Simulation summary

Compound & Symmetry & System & Method & Result \\
\hline
β′-MoO3 & - & Y atom occupying a Mo lattice site (site 2 of 2), 1 out of 8 & PBEsol & largest spin moment on one atom 0.566 μB \\
ZrScMg & P4/nmm, no. 129 & neutral Sc antisite on the Zr site, periodic cell with 24 atoms & r²SCAN & mean outward shift of the defect site's first shell of neighbours 0.010 Å; largest shift of a host atom 0.020 Å \\